{"formula": "the gas-phase dissociative electron attachment e⁻ + BH2(NEtMe) → BH2 + NEtMe⁻", "xc": "ωB97M-V//ωB97X-D3(BJ)", "remark": "not checked against measurements", "thermochemical threshold at 0 K [eV]": 5.08}
{"formula": "5-layer stack of MoS2 in AbA BcB AbA BcB CbC stacking", "case": "site letters run upward through the stack, cations lowercase and anions uppercase", "xc": "HSE06 on r2SCAN+rVV10 geometries", "remark": "not checked against measurements", "electrostatic potential offset of layer 2 relative to layer 1 (averaged over each layer's atoms, layers labelled from the bottom) [mV]": -42.4, "electrostatic potential offset of layer 3 relative to layer 2 (averaged over each layer's atoms, layers labelled from the bottom) [mV]": 50.2, "electrostatic potential offset of layer 4 relative to layer 3 (averaged over each layer's atoms, layers labelled from the bottom) [mV]": -51.4, "electrostatic potential offset of layer 5 relative to layer 4 (averaged over each layer's atoms, layers labelled from the bottom) [mV]": -7.5}
{"formula": "regular Ge-Ge bond near the nitrogen-incorporated GeO2/Ge(001) interface", "case": "1.1 Å into the Ge from interface 2, total charge 0, reaction: among the atoms of Ge-Ge + HF, a step that breaks Ge-Ge and F-H and forms Ge-H, Ge-H and Ge-F", "xc": "RPBE", "remark": "one path at one site in one model; not checked against measurements", "relative energy of the initial state (zero: separated neutral site and HF gas molecule) [eV]": 0.55, "FS energy referenced to the separated reactants, neutral site and gas-phase HF [eV]": 1.24}
{"formula": "gas-phase reaction SiI3OCH(CH3)2 → SiI2OCH(CH3)2 + I", "xc": "a collision-limit estimate on CCSD(T)//PBE0-D3(BJ) with Lindemann falloff", "remark": "not checked against measurements", "log10(k_max / s⁻¹) at 300 °C in 100 Pa N2, with k_max an upper bound on the rate constant": -9.2}
{"formula": "amorphous In-Ga-Zn oxide (In:Ga:Zn = 2:3:1)", "case": "O atom (bonded to 2 In, 1 Ga and 1 Zn; 3.82 Å from the defect) at an O vacancy holding one H (charge +1; as H on metal; the missing O was bonded to 2 In, 1 Ga and 1 Zn; nearest metals Ga at 1.8 Å, In at 2.1 Å, Zn at 2.5 Å, In at 2.5 Å and In at 3.6 Å)", "xc": "r2SCAN", "remark": "such values missed their lab check; a learned potential made the glass", "oxygen-17 quadrupolar coupling C_Q [MHz]": 3.13, "EFG tensor asymmetry": 0.28}
{"formula": "AlN", "sg": "P63mc", "case": "slip by 1/3[2-1-10] on (0001), in the shuffle set", "xc": "PBEsol on r2SCAN geometries", "remark": "not checked against measurements", "unstable stacking fault energy γ_usf with in-plane relaxation also allowed [mJ/m²]": 2469}
{"formula": "Mg in place of Al at the 180° domain wall on (21-30) in wurtzite AlN", "case": "an IDB* with a kink every 2½ cells, whose step moves those kinks, charge -1, one defect per 123 Å² of wall", "xc": "r2SCAN+rVV10", "remark": "not checked against measurements; uncorrected for its images' field, which can attract the wall", "defect binding energy at the domain wall, where positive values favour binding [eV]": 0.070, "abs(ΔE) between the two domains [eV]": 0.000}
{"formula": "amorphous Ga-Zn oxide (Ga:Zn = 5:1)", "case": "O atom (bonded to 3 Ga at 1.81 to 2.18 Å), defect-free, quenched sample 2", "xc": "HSE06 on r2SCAN geometries", "remark": "such values missed their lab check; a learned potential made the glass", "oxygen-17 quadrupolar coupling C_Q [MHz]": -4.92}
{"formula": "abstraction reaction BBr3 + SiCl3 → BBr2 + SiBrCl3 in the gas phase", "xc": "ωB97X-D3(BJ)", "reaction entropy change ΔS at 298 K and a pressure of 1 bar [J/(mol K)]": 3.9, "change in zero-point energy on reaction [kJ/mol]": -1.6}
{"formula": "amorphous Ta2O5 with 4.7 OH per nm²", "case": "reaction O-H* + Hf(NMe2)4 → O-Hf(NMe2)3* + HNMe2 (Hf(NMe2)4 = tetrakis(dimethylamido)hafnium) at a full inhibitor layer of aniline (bound by aniline + OH* → C6H6N* + H2O; 3.9 per nm²), less one molecule per cell,, 1.27 nm² cell, gas at 10 Pa", "xc": "transition-state theory on rev-vdW-DF2//r2SCAN+rVV10", "remark": "not checked against measurements; from a constrained structure, not a true saddle; one patch of a glass that a learned potential made; the slab has a lower form; the top may be a constrained point on the way into the layer; with estimated vibrations", "lg(r_net / s⁻¹) per site, competing pathways excluded, T = 150 °C": -3.6, "lg(r_net / s⁻¹) per site, competing pathways excluded, T = 250 °C": -4.2, "lg(r_net / s⁻¹) per site, competing pathways excluded, T = 350 °C": -4.6}
{"formula": "amorphous In-Ga-Zn-O (In:Ga:Zn = 5:1:3)", "case": "Zn atom (bonded to 4 O; 2.98 Å from the defect) at an O vacancy (charge +2; the missing O was bonded to 2 In and 2 Zn; nearest metals In at 2.4 Å, Zn at 2.5 Å, Zn at 2.5 Å, In at 2.7 Å and Zn at 3.0 Å)", "xc": "LAK on r2SCAN geometries", "remark": "such values missed their lab check; a learned potential made the glass", "zinc-67 quadrupolar coupling C_Q [MHz]": 15.6}
{"formula": "an isolated pair of neutral Mn and Mo atoms", "case": "lowest electronic state found, relative to the separate atoms", "xc": "scalar-relativistic CCSD(T)", "remark": "not checked against measurements", "potential energy of interaction with the atoms 0.3 Å apart [eV]": 7014.8, "potential energy of interaction with the atoms 0.35 Å apart [eV]": 4676.5, "potential energy of interaction with the atoms 0.4 Å apart [eV]": 3258.8, "potential energy of interaction with the atoms 0.45 Å apart [eV]": 2336.7, "potential energy of interaction with the atoms 0.5 Å apart [eV]": 1709.1, "potential energy of interaction with the atoms 0.6 Å apart [eV]": 964.2}